First-principles data

Crystal & Symmetry & System & Theory & Remark & Density of states within about 0.2 eV of the Fermi level [states/eV per atom] \\
\hline
tetragonal Ta$_{4}$NbC$_{4}$ (001) & I4/m, No. 87 & 8.9 Å slab & DFT-PBEsol & doubtful & 0.418 \\